ScGaN2 (R-3m), at 4 GPa; DFT (PBEsol); directional harmonic mean hole mass ⟨1/m$_{h}$*⟩⁻¹ 0.644 mₑ
GaAl2P2As (P3m1), +1% biaxial strain in the (0001) plane; GLLB-SC; directional harmonic mean hole mass ⟨1/m$_{h}$*⟩⁻¹ 0.307 mₑ
Ca$_{2}$TeS (P4/mmm, no. 123); SCAN; directional harmonic mean hole mass ⟨1/m$_{h}$*⟩⁻¹ 0.378 mₑ; mixing enthalpy with respect to Fm-3m CaS and Fm-3m CaTe 122.9 meV per atom
CaZnC2O6 (R-3); DFT (PBE); directional harmonic mean hole mass ⟨1/m$_{h}$*⟩⁻¹ 2.344 mₑ